Simulation summary

HSE06 on r²SCAN geometries predicts that an H atom (neighbours Ga at 1.58 Å (which has 3 O), Zn at 1.96 Å (3 O); nearest O at 2.79 and 2.85 Å) at an O vacancy holding one H (charge -1; as H on metal; the missing O was bonded to 1 In, 1 Ga and 1 Zn; nearest metals Zn at 1.6 Å, Ga at 2.0 Å, In at 2.5 Å, Ga at 3.2 Å and Zn at 3.7 Å) in InGaZnO4 in a low-density amorphous state at 4.75 g/cm³ (remark: such values missed their lab check, which had only other elements; a learned potential made the glass; metals trap two of the electrons, and in HSE06 such forms are almost never as stable as charge +1) has a quadrupole coupling C_Q of ²H of 0.086 MHz and a field-gradient asymmetry η of 0.08.